Calculated properties

DFT (r2SCAN) predicts that Nb-doped ZnO (P63mc, 1.39% of Zn sites substituted, 5.9×10²⁰ cm⁻³) (periodic array of neutral dopants, at the undoped r2SCAN lattice, site symmetry m, no spin-orbit coupling) (remark: not checked against measurements; another form is close in energy, and other methods may prefer it) has a mean energy of the third-lowest majority-spin Nb d conduction-band level relative to the VBM of 2.77 eV, a bottom of the third-lowest majority-spin Nb d level in the conduction band (above the valence band edge) of 2.76 eV, a top of the third-lowest majority-spin Nb d level in the conduction band (above the valence band edge) of 2.83 eV, an occupation of the third-lowest majority-spin Nb d level in the CB of 0.0 % and a share on Nb of the third-lowest majority-spin Nb d level in the conduction band of 71 %.